hexagonal LaI (P6₃/mmc, #194) by DFT (LDA) -> energy of formation -1.47 eV per atom
tetragonal RbO₂ (I4/mmm, #139) by revPBE (remark: doubtful: it includes the strain energy of another functional's geometry) -> energy of formation -0.63 eV per atom [measured: RbO2 (tetragonal CaC2 type, I4/mmm): formation enthalpy = -285 kJ/mol, or -0.983 eV/atom (298 K)]